Calculated properties

[r²SCAN] CsGaPo2 in I4/mcm, elements: metals: lowest antisite pair formation energy = 3.07 eV
[r²SCAN] CsAgPaSbSe2 in Cmcm, elements: metals (remark: another defect is cheaper): lowest antisite pair formation energy = 2.98 eV
[r²SCAN] rhombohedral LiMgTiSbO₆ in R3, #146, elements: metals: lowest antisite pair formation energy = -0.10 eV
[r²SCAN] trigonal MnFe₃SiSe₂Cl₂ in P3m1, #156, elements: metals: lowest antisite pair formation energy = 0.98 eV
[HSE06] K2SrO2 in Pbcn, elements: metals: lowest antisite pair formation energy = 0.33 eV
[r²SCAN+rVV10] Sb2TeSe2 in R-3m, elements: metals: lowest antisite pair formation energy = 1.26 eV
[r²SCAN] tetragonal ZrCu₂Si₂ in I4/mmm, #139, elements: metals: lowest antisite pair formation energy = 1.52 eV
[HSE06] orthorhombic AcWN₃ in Pca2₁, #29, elements: metals: lowest antisite pair formation energy = 7.67 eV
[r²SCAN] CoGe in Pnma, elements: metals (remark: another defect is cheaper): lowest antisite pair formation energy = 3.29 eV
[r²SCAN] RbAgZrSeS2 in Cmcm: lowest antisite pair formation energy = 0.74 eV
[r²SCAN+rVV10] orthorhombic GeOsSe in Pmn2₁, #31, elements: metals: lowest antisite pair formation energy = 5.11 eV
[r²SCAN] tetragonal Sr₄Mg₃ in I4/mmm, #139: lowest antisite pair formation energy = 0.41 eV
[r²SCAN+rVV10] orthorhombic BaAg₂SnS₄ in I222, #23, elements: metals: lowest antisite pair formation energy = 1.25 eV
[r²SCAN] Fe2AlB2 in P2/m: lowest antisite pair formation energy = 2.19 eV
[r²SCAN] orthorhombic BaLuCuS₃ in Cmcm, #63, elements: metals (remark: another defect is cheaper): lowest antisite pair formation energy = 2.92 eV
[r²SCAN] NaCaP in F-43m, elements: metals: lowest antisite pair formation energy = 0.23 eV
[r²SCAN] hexagonal Ti₄AlC₃ in P6₃/mmc, #194: lowest antisite pair formation energy = 2.92 eV
[r²SCAN] orthorhombic NaInSnO₄ in Pmc2₁, #26, elements: metals: lowest antisite pair formation energy = 0.08 eV
[r²SCAN] orthorhombic OsAsP in P2₁2₁2₁, #19: lowest antisite pair formation energy = 6.25 eV
[r²SCAN] rhombohedral Fe₆Ga₂BC in R3̄m, #166, elements: metals: lowest antisite pair formation energy = 2.22 eV
[r²SCAN] cubic Fe₃Pd in Fm3̄m, #225: lowest antisite pair formation energy = -0.38 eV
[r²SCAN+rVV10] W3TeSe5 in R3m, elements: metals: lowest antisite pair formation energy = 7.41 eV
[r²SCAN] rhombohedral ordered CaTe₀.₂S₀.₈ in R3̄m, #166, elements: metals (remark: another defect is cheaper): lowest antisite pair formation energy = 9.56 eV
[r²SCAN+rVV10] orthorhombic Sr₄PdSe₃ in Cmcm, #63 (remark: another defect is cheaper): lowest antisite pair formation energy = 4.27 eV